compound, symmetry, system, theory, remark, result
aqueous [SiH2(OH)(BH3)]⁻ → [BH4]⁻ conversion by NH2OH with release of SiH2(OH)(ONH2), -, "un-ionized molecules at 1 M in pure water, without explicit solvation", ωB97M-V/SMD//B3LYP-D4, checked against only a few measurements; continuum solvation is poor at so high a charge, Gibbs free energy of reaction at 25 °C -90.3 kJ mol⁻¹; ΔrE (electronic) -90.7 kJ mol⁻¹
"TiSi2(001) (Strukturbericht C54, clean surface)", -, "intact adsorbed SiH2, surface coverage 0.64 nm⁻²", r2SCAN on r2SCAN+rVV10 geometries, "the thin slab distorts; the surface is metastable, as it has a lower form", WF after adsorption 3.82 eV
reaction CH3CH(CH3)OH* → CH3CH(CH2)OH* + H* on Ru(0001) precovered with 1.3 DMBD per nm², -, "1.59 nm² cell, dmbd: 2,3-dimethylbutadiene", harmonic transition-state theory on optB88-vdW//rev-vdW-DF2, "the same calculation in rev-vdW-DF2 missed its lab check on clean surfaces' barriers; any barrier to entering the layer is left out; may be too fast, as any rise to the separated fragments isn't counted", log10 of the unblocked reaction probability per gas-surface encounter at 300 °C (no blocking by the layer) -3.2
amorphous SiO2 slab bearing 4.1 OH per square nanometer of surface, -, "band of the Si-O stretch of OH bonded to Hf and Si (one mode per cell) at the reacting site before the step O-H* + (O)2HfCl2* → (O)3HfCl* + HCl (earlier: HfCl4 binds at O-H and loses Cl as HCl, then the grafted group loses Cl as HCl to another O-H), cell area 1.5 nm²", PBEsol, "such values missed their lab check in r2SCAN+rVV10; one small patch, and a learned potential made the glass", harmonic vibrational frequency 794 cm^-1
β-Si3N4, -, "O_i–Hf_Si, charge -1, spin 1/2, about C1 symmetry, nucleus: N with 3 Si at 1.73 to 1.75 Å, 4.84 Å from the atom with the most spin", HSE06, this charge is never the stable one, PAW-sphere p spin population of the atom 0.014 electrons
2H-AlN, -, "H_i–C_N, charge state +4, C1 symmetry", RPBE at r2SCAN's lattice, the structure may be metastable in r2SCAN, d(H–C) at the defect 1.084 Å
titanium carbide (TiC), Fm-3m, "iodine trapped by the carbon vacancy, 6 Ti and 12 C around I, counting C vacancy formation relative to pure C, I supplied by HI with loss of H2", PBEsol on rescaled r2SCAN geometries, "not checked against measurements; the small cell strains the trapped impurity, raising its energy", energy of solution ΔE_sol (ZPE not included) 6.16 eV; solution energy including r2SCAN zero-point energy 6.20 eV
wurtzite-type Al0.67Sc0.33N with zinc substituted on 4.17% and hafnium on 4.17% of the cation sites, -, "zero pressure, single Al28Sc16Hf2Zn2N48 SQS realization, uniform (no nucleation or domain walls) switching through the layered hexagonal structure", HSE06 on r2SCAN+rVV10 geometries, not checked against measurements, polarization switching barrier 59.2 meV per formula unit
bare (10-10) surface of GaN, -, "etch step ClF3(g) → ClF (on 1 N) + 2 F (each on 1 Ga) (ClF3 breaking its Cl-F bond), 0.99 nm² surface cell", HSE06-D3(BJ)//r2SCAN+rVV10, the path was followed in a higher electronic state, "calculated E_gap (thin slab, incl. surface states, products adsorbed) 1.56 eV"
(001)-oriented anatase TiO2 after surface hydroxylation (4.7 × 10¹⁴ terminal OH groups/cm²), -, "Ti atom (in C8H20N2Ti; bonded to 2 N, and to 2 O of the surface) of the adsorbed product of the step O-H* + O-Ti(NEt2)3* → (O)2Ti(NEt2)2* + HNEt2 (earlier: Ti(NEt2)4 binds at O-H and loses NEt2 as HNEt2), surface coverage 0.78 nm⁻²", PBEsol ΔSCF on r2SCAN+rVV10 geometries, "its lab check passed, but had no case like this; the real surface's full reconstruction is left out; the product may have lower forms; less sure for a transition metal in a compound", Ti 2p3/2 CLS relative to the substrate component -1.45 eV
the reactant complex of the gas-phase protolysis RhCl3 + H2O2 → Rh(OOH)Cl2 + HCl, -, singlet, ωB97X-D3(BJ), -, H-Cl bond distance (bond that forms during the reaction) 2.22 Å; Mayer bond order of the H–Cl bond formed in the reaction 0.10
clean (111) surface of rhodium, -, "band of the rock of CH3 bonded to two Rh (the higher in wavenumber of 2 such; one mode per cell) at the reacting site after the step AlMe3 → AlMe2* + Me*, cell area 1.0 nm²", r2SCAN+rVV10, not checked against measurements; the product may have lower forms, IR intensity per cell from the dynamic dipole normal to the surface 0.0 km/mol
zirconium silicide (ZrSi2), Cmcm, "Hf diffusion by exchange with a vacancy, replacing Zr, paired with a vacancy on the Zr sublattice, axis lengths c < a < b, element-rich limits from the pure elements or spontaneous vacancy formation, ignoring other compounds", PBEsol on r2SCAN geometries, the same calculation in r2SCAN missed its lab check; diffusion in real samples may be far faster, activation energy for diffusion including vacancy formation in the zirconium-rich limit 9.07 eV; activation energy for diffusion including vacancy formation in the silicon-rich limit 6.79 eV
2H-MoTe2, P63/mmc, Ge on Mo's site, DD-RSH-CAM, a charge may not be stable, lower limit of the stable charge states -2 e
monoclinic Ga2O3, -, "Ag_Ga defect, net charge -2, at the Ga lattice position having 6 O atoms 1.94 to 2.07 Å away", r²SCAN, such values missed their lab check, "initial-state O 1s core-level shift ΔEB with respect to the perfect crystal for the atom at 2.2 Å from the defect centre -1.54 eV; initial-state O 1s BE shift vs. the perfect crystal (avg. of 2 atoms, 2.3 Å from defect center) -1.40 eV; initial-state O 1s core-level shift ΔEB with respect to the perfect crystal for the atom at 2.4 Å from the defect centre -1.30 eV; initial-state O 1s BE shift vs. the perfect crystal (avg. of 2 atoms, 2.5 Å from defect center) -1.29 eV; initial-state O 1s core-level shift ΔEB with respect to the perfect crystal for the atom at 3.0 Å from the defect centre -0.33 eV; initial-state O 1s core-level shift ΔEB with respect to the perfect crystal for the atom at 3.4 Å from the defect centre -0.53 eV"
gas-phase dissociative electron attachment e⁻ + Ti(tBu)(OMe)3 → Ti(tBu)(OMe)2 + OCH3⁻, -, -, ωB97M-V//ωB97X-D3(BJ), not checked against measurements, thermochemical onset at 0 K 2.88 eV
hydroxylated α-Al2O3(0001) with a bridging OH density of 15.3 nm⁻², -, "band of the O-H stretch of weakly hydrogen-bonded OH bonded to two Al (the higher in wavenumber of 2 such; 2 modes per cell) at the reacting site after the step Ru(chd)(CO)3 → Ru(chd)(CO)2* + CO (chd = 1,3-cyclohexadiene), cell area 1.4 nm²", r2SCAN+rVV10, such values missed their lab check in r2SCAN+rVV10; the product may have lower forms; rough for a hydrogen-bonded group, anharmonic frequency (Morse estimate) 3672 cm^-1
C, Fd-3m, "Ru_C defect, charge +1, spin 1/2, about D2d symmetry, nucleus: C with 4 C at 1.53 to 1.54 Å, 5.05 Å from the atom with the most spin, mean of 4 alike", HSE06, -, A_iso(¹³C) 2.04 MHz; dipolar ¹³C hyperfine coupling constant T (A∥ = a_iso + 2T) 0.41 MHz; net spin within the atom's Voronoi cell 0.003 electrons; PAW-sphere p spin population of the atom 0.002 electrons
"indium gallium oxide (amorphous, 1 In per 5 Ga)", -, "O atom (bonded to 1 In and 2 Ga at 1.86 to 2.11 Å) (the higher in coupling of 2 such), undefected host, quenched structure no. 4", r²SCAN, such values missed their lab check; a learned potential made the glass, ¹⁷O QCC (C_Q) 4.88 MHz; electric-field-gradient (EFG) asymmetry η 0.24
monoclinic HfO2, -, "Zr_Hf–Y_Hf, charge 0, spin 1/2, about C1 symmetry, nucleus: O with 1 Zr at 1.99 Å, 1 Hf at 2.10 Å and 1 Y at 2.16 Å, 2.9 Å from the atom with the most spin", HSE06, -, PAW-sphere p spin population of the atom 0.021 electrons
exchange reaction NiHCl(g) + BH3(g) → NiH2(g) + BH2Cl(g), -, -, ωB97X-D3(BJ), a ground state's spin is unsure, "Ni-H distance (new bond, first product) 1.54 Å; MBO of the newly formed Ni–H bond in product 1 0.93; first product's Hirshfeld charge on nickel 0.29 e"
alpha-BeO, -, "Li_Be–F_O, charge 0, atom: Li with 3 O at 1.79 to 1.80 Å and 1 F at 1.85 Å, part of the defect", PBEsol ΔSCF on r2SCAN geometries, "such values missed their lab check, which had only other elements", Li 1s core-level shift with respect to Li_Be in the -1 charge state 1.31 eV
amorphous Zn2SiO4, -, "reaction Si-O + HCl → Si-Cl + H-O of one molecule with one Si-O bond, at one 1.65 Å bond picked as typical, with the attacked Si bonded to 4 O, and the leaving O to 1 Si and 2 Zn at angles of 117° and 134° to the bond", r2SCAN+rVV10, this method missed its lab check on reaction energies; a learned potential made the glass; other bonds change too; the search is unsure in glasses with a metal; the molecule splits at another bond first; the attacked bond doesn't fully break, "reaction free energy (25 °C, 1 bar of each gas) 2.81 eV; reaction free energy (400 °C, 1 bar of each gas) 3.41 eV; reaction free energy (900 °C, 1 bar of each gas) 4.17 eV"
Ni/Si-terminated NiSi(010) with one Si atom in the outermost plane replaced by Mo, -, b < a < c setting, r2SCAN+rVV10 on rescaled rev-vdW-DF2 geometries, the same calculation in rev-vdW-DF2 missed its lab check on pure metals, "formation energy of substitutional Mo on the Si site (referenced to the elemental solids) 2.39 eV; solute segregation energy (zero at the corresponding site 5.0 Å deep, negative where this site is more stable) -0.68 eV"
electron-induced ion-pair dissociation of gaseous SnCl4(NH3) into NH3⁺ and SnCl4⁻, -, -, CCSD(T)//ωB97X-D3(BJ), not checked against measurements, thermochemical onset at 0 K 8.38 eV
Ta4N5, I4/m, interstitial Mn, r²SCAN, not checked against measurements, "dissolution energy of Mn, referenced to bulk Mn 1.23 eV"
"indium gallium oxide (amorphous, 1 In per 1 Ga)", -, "O atom (bonded to 2 In and 1 Ga; 3.40 Å from the defect) at interstitial H (charge -1; as H on metal; nearest metals In at 1.8 Å, In at 2.2 Å, In at 2.5 Å, Ga at 3.0 Å and Ga at 3.2 Å)", r²SCAN, such values missed their lab check; a learned potential made the glass; usually not the lowest form at this charge, ¹⁷O QCC (C_Q) 5.25 MHz; electric-field-gradient (EFG) asymmetry η 0.59
"shorted PbTiO3-based FeCAP (P4mm phase, (001) orientation) with Rh(001) electrodes", -, "16 cation-plane slab terminated by TiO2 at the bottom and PbO at the top, Rh electrodes (fcc) strained in-plane to the film, abrupt interfaces, single-domain polarization", PBEsol on r2SCAN+rVV10 geometries, not checked against measurements, areal energy difference ΔE/A (polarised up minus polarised down) -0.75 J m-2
"one S atom on free-standing monolayer 1H-WSe2 with two Se vacancies, one in each face and as close as they can be", -, -, HSE06-D3(BJ) on r2SCAN+rVV10 geometries, barely checked against measurements, "atomic binding energy at the strongest binding site (free-atom reference, exothermic positive) 6.42 eV; energy of the deepest site relative to adsorption on the pristine sheet -4.68 eV"
"indium zinc oxide (amorphous, 1 In per 3 Zn)", -, "Zn atom (bonded to 4 O; 2.41 Å from the defect) at interstitial H (charge +1; as a hydroxyl; nearest metals Zn at 2.3 Å, Zn at 2.4 Å, In at 2.7 Å, Zn at 2.9 Å and Zn at 3.2 Å)", LAK on r2SCAN geometries, such values missed their lab check; a learned potential made the glass; includes a lasting rearrangement of the glass, nuclear quadrupole coupling constant C_Q of ⁶⁷Zn 26.8 MHz
OH-treated Ga dangling bond (N3 back-bonded) near the SiO2/Al0.25Ga0.75N interface on the polar faces, -, "in Al0.25Ga0.75N, 0.5 Å from the metal-polar Al0.25Ga0.75N(0001)/SiO2 interface (no. 1)", HISS, "one site in one model; the site was built around H, so may be tight; a lower structure may be missing; the passivant also bonds to other atoms; not checked against measurements", "passivation reaction energy (negative = exothermic) with O2 and H2 molecules as reservoirs, EF at mid-gap of Al0.25Ga0.75N -3.84 eV; passivation energy E_pass (H2O in, 1/2 H2 out, negative = exothermic) at midgap Fermi level of Al0.25Ga0.75N -1.08 eV"
a free-standing (-111) film of 6 cation layers cut from monoclinic (P21/c) ZrO2, -, "bare, doped with 2 Ga for Zr and 1 O vacancy per 44 Å² cell, dopants in the second cation layer", r2SCAN+rVV10, not checked against measurements, Ga solution energy with β-Ga2O3 as the Ga source and monoclinic ZrO2 as the sink 1.028 eV per Ga; change in the vacuum level difference across the slab relative to the undoped slab (surface closer to the dopants minus surface farther away) 0.11 eV